DFT results

PBEsol at r2SCAN's lattice predicts that an oxygen dopant on a carbon site adjacent to a magnesium dopant on a silicon site in 4H-SiC (4H polytype, charge state -1, point group Cs) has a ⟨d(O–Si)⟩ over 2 Si neighbors of the defect O of 1.777 angstrom.